First-principles data

Compound  System  Functional  Remark  Bond length Ni-H [Å]  Shortest bond length Ni-Al [Å]  Longest bond length Ni-Al [Å]  Shortest bond length Ni-Ni [Å]  Longest bond length Ni-Ni [Å]
pristine NiAl (110) facet  surface Ni atom (bonded to H, 6 Al and 4 Ni; 0.2 Å below the adsorbate-free surface's top heavy atom; one of 2 alike) beside reacted SiH(NMe2)3 (split into C6H18N3Si (on Al and Ni) and H (on Ni)), θ = 1.08 nm⁻²  r2SCAN+rVV10  other products may be lower  1.67  2.37  2.54  2.68  2.91